Calculated properties

Compound	Symmetry	Theory	Result
V2Se3	P-1	r2SCAN	ΔHf -0.98 eV per atom
F4NiSr	I4/mcm	HSE06	maximum magnitude of the atomic-sphere moment μ(Ni) 1.74 Bohr magnetons
Au2Co2Zr5	Cmce	r2SCAN	4d-projected electron count per Zr site in the occupied bands 3.1; barycentre of the filled part of the Zr 4d band referenced to the Fermi energy -2.09 eV; 3d-projected electron count per Co site in the occupied bands 7.9; barycentre of the filled part of the Co 3d band referenced to the Fermi energy -2.00 eV; 5d-projected electron count per Au site in the occupied bands 9.5; barycentre of the filled part of the Au 5d band referenced to the Fermi energy -5.41 eV
Ba2(C2HO4)2(C2O4)·2H2O	P21/c	r2SCAN+rVV10	5p-projected electron count per Ba site in the occupied bands 6.0; VBM-referenced center of mass of the occupied Ba 5p partial DOS -10.15 eV; 1s-projected electron count per H site in the occupied bands 0.4; VBM-referenced center of mass of the occupied H 1s partial DOS -7.23 eV; 2p-projected electron count per C site in the occupied bands 1.8; VBM-referenced center of mass of the occupied C 2p partial DOS -6.22 eV